Computed values

crystal, space group, theory, result, observed
tetragonal BaICl, P4/nmm, r2SCAN+rVV10, crystallographic density Dx 4.73 g/cm^3; E_hull (compound itself excluded from the hull) 9 meV/atom; cohesive energy (E_coh) 4.27 eV atom⁻¹, BaICl (Pnma): density 4.6 g/cm³ (Eu-doped)
monoclinic CsLu₂BiSe₆, Cm, HSE06+D3, computed VBM–CBM gap 2.0 eV, -
orthorhombic Be₁₁C₄N₂, Amm2, DFT (r2SCAN), V/N 7 Å³/atom, -
hexagonal MoRhP, P6̄2m, DFT-PBE, ΔEf -0.6 eV atom⁻¹, -